Cd₂ZnSeTe₂ (I-4m2), +2.4% shear strain between [001] and [100] by Stillinger-Weber (force field) → energy relative to the unstrained cell 1.365 meV/atom, shear stress 0.618 GPa
In₄Al₂PSb₅ (P3m1), -3% biaxial strain in the (0001) plane by DFT-HSE06 → energy relative to the unstrained cell 19.94 meV/atom, mean in-plane stress, positive in tension -3.524 GPa
K2Na2OSe (P4mm), +0.8% biaxial strain in the (100) plane by DFT-PBEsol → energy relative to the unstrained cell 0.541 meV/atom, mean in-plane stress, positive in tension 0.480 GPa
rocksalt PbTe (Fm-3m), +3.6% uniaxial strain along [111], other dimensions held by DFT-r2SCAN → energy relative to the unstrained cell 8.523 meV/atom, uniaxial stress, positive in tension 2.140 GPa
orthorhombic LaYO3 (Pnma), -2.4% biaxial strain in the (001) plane by PET-OMAD-S (machine-learned potential) → energy relative to the unstrained cell 11.37 meV/atom, mean in-plane stress, positive in tension -5.224 GPa
Ag2Au (I4/mmm), +3% biaxial strain in the (001) plane, other dimensions held by EAM (force field) → energy relative to the unstrained cell 20.35 meV/atom, mean in-plane stress, positive in tension 5.886 GPa
Li₂Ba₂ZrS₅ (C2/m), -1% biaxial strain in the (001) plane by PET-MAD-S 1.6 (machine-learned potential) → energy relative to the unstrained cell 1.613 meV/atom, mean in-plane stress, positive in tension -1.081 GPa
ordered In₀.₅Ga₀.₅Se₀.₅Te₀.₅ (P3m1), -1% biaxial strain in the (0001) plane by rVV10 → energy relative to the unstrained cell 1.436 meV/atom, mean in-plane stress, positive in tension -0.746 GPa
fcc Ir, +0.8% uniaxial strain along [110] by PET-MAD-S 1.6 (machine-learned potential) → energy relative to the unstrained cell 1.386 meV/atom, uniaxial stress, positive in tension 3.697 GPa
Nb₅Cr (Cmmm), -3.6% biaxial strain in the (010) plane, other dimensions held by DFT-r2SCAN → energy relative to the unstrained cell 55.95 meV/atom, mean in-plane stress, positive in tension -15.67 GPa
rock-salt SnTe (Fm-3m), -1% biaxial strain in the (111) plane by DFT-PBEsol → energy relative to the unstrained cell 1.509 meV/atom, mean in-plane stress, positive in tension -0.710 GPa
Pt₃CuAl₂ (P3m1), +2.4% biaxial strain in the (0001) plane by PET-MAD-S 1.6 (machine-learned potential) → energy relative to the unstrained cell 14.20 meV/atom, mean in-plane stress, positive in tension 6.131 GPa